First-principles data

We ran DFT-r2SCAN on gallium monophosphide and found that its ion-clamped dielectric constant is 9.36, its lowest optical phonon frequency at Γ is 360 cm⁻¹ and its frequency of the highest optical mode at the Γ point (LO–TO splitting included) is 397 cm⁻¹. As measured, it has an electronic permittivity of 9.036 (300 K).
We ran QSGW on LiAgI2 in I-42d and found that its calculated energy band gap is 5.28 eV.